AgScTe2 [P-421m, no. 113]
functional: DFT-r2SCAN
formation energy: -0.9 eV per atom

Y3C2 [P-3m1, no. 164]
functional: DFT-r2SCAN
energy width of the hyperbolic regime: 0.14 eV
C* value in CIELAB colour space: 3
L*: 69
redness (a*): 2
b*: 2
lowest principal plasma energy: 1.05 eV